{"compound": "orthorhombic Rb2I3BrF2", "space_group": "Amm2, no. 38", "system": "Amm2 ordered phase, 0% dissimilar pairs", "method": "r²SCAN", "me* [mₑ]": 0.41}
{"compound": "monoclinic strontium hafnium hydride Sr2HfH8", "space_group": "C2/m, no. 12", "method": "MS2", "DOS within ~0.4 eV of EF [states/eV per atom]": 0.097}
{"compound": "tetragonal lithium silver aluminum selenide LiAgAl2Se4", "space_group": "I-42m, no. 121", "method": "HSE03", "calculated band gap Eg [eV]": 2.35}
{"compound": "orthorhombic titanium molybdenum arsenide TiMoAs2", "space_group": "Pmc21, no. 26", "system": "+1% uniaxial strain parallel to [001]", "method": "PET-OMat-S (machine-learned potential)", "atomic volume [Å³ per atom]": 16.9}
{"compound": "trigonal sodium indium hafnium fluoride NaInHfF6", "space_group": "P312, no. 149", "system": "biaxially strained by +3% in the (10-10) plane, cell otherwise fixed", "method": "r²SCAN", "harmonic average of the effective mass of holes over crystal directions [mₑ]": 1.862, "strain energy per atom [meV atom⁻¹]": 2.992, "direction-averaged in-plane stress σip (positive for tension) [GPa]": 1.319}
{"compound": "L21 FeCo2Ge", "system": "+2% (001) biaxial strain", "method": "r²SCAN", "magnetic moment per atom [μB per atom]": 1.50, "expt.": "unstrained FeCo2Ge (L2_1, Fm-3m): saturation moment per atom = 1.43 μB"}
{"compound": "La2NiZnO6", "space_group": "C2/m", "method": "HSE", "me* [mₑ]": 0.83}
{"compound": "tetragonal intermetallic CoIr4Fe3", "space_group": "I4/mmm, no. 139", "method": "MACE-MPA-0 (machine-learned potential)", "VRH shear modulus G [GPa]": 132.4, "modulus of elasticity (Hill average) [GPa]": 331.1, "ω_max(Γ) of the simulation cell [1/cm]": 252.7, "Hill-averaged Poisson ratio": 0.250, "vL (polycrystal) [km s⁻¹]": 5.041, "isotropic aggregate VS [km s⁻¹]": 2.910}
{"compound": "cubic intermetallic Ti6ZnGa", "space_group": "Pm-3, no. 200", "method": "GGA-PBEsol", "atomic volume [Å³ per atom]": 15.6}
{"compound": "cubic ordered Sr0.25Ca0.75O", "space_group": "Pm-3m, no. 221", "method": "PBEsol+D3", "atomic volume [Å³ per atom]": 14.3}
{"compound": "ZrPtSe2Te2", "space_group": "P-3m1", "method": "vdW-DF3-opt1", "DOS within ~0.2 eV of EF [states/eV per atom]": 0.322}
{"compound": "rhombohedral sodium lithium molybdenum fluoride NaLi2MoF6", "space_group": "R-3, no. 148", "method": "MS1", "magnetic moment per atom [μB per atom]": 0.30}